Computed values

| Crystal | Space group | Functional | L* | a* | b* | CIE 1976 a,b chroma |
|---|---|---|---|---|---|---|
| Mg₄Pd₅Bi | P4/mmm, #123 | r2SCAN | 83 | 2 | 7 | 7 |
| PtCuAu₆ | P4/mmm, #123 | r2SCAN | 81 | 2 | 7 | 7 |
| Y₃ReB₇ | Cmcm, #63 | r2SCAN | 70 | -1 | 4 | 4 |
| ZrTi₃Au₄ | P4mm, #99 | r2SCAN | 80 | -1 | 6 | 6 |
| Ca₂Ru₂Si₂C | C2/m, #12 | r2SCAN | 71 | 2 | -4 | 4 |
| Y₂Zn₁₆Al | R3m, #160 | r2SCAN | 83 | 0.00 | -5 | 5 |
| Nb₂VW₂Mo₄ | C2/m, #12 | r2SCAN | 81 | 1 | 0.00 | 1 |
| Nb₄C₂SbAs | P-6m2, #187 | r2SCAN | 79 | -1 | 5 | 6 |
| BiSc4Te3 | I4/mmm | r2SCAN+rVV10 | 60 | 1 | -7 | 7 |
| LaCuPb | P6₃/mmc, #194 | r2SCAN | 72 | -1 | 2 | 3 |
| NiIrSn₄ | P4/mmm, #123 | r2SCAN | 79 | -3 | 0.00 | 3 |
| La2Rh2Ir3B4 | Fmmm | r2SCAN | 76 | 2 | 4 | 4 |